PET-OMat-S (machine-learned potential) run on Ag4Au3In2 in C2/m finished: energy of formation = -0.12 eV per atom
GGA-PBEsol run on MgZr5ScSn in Amm2 finished: energy of formation = -0.21 eV per atom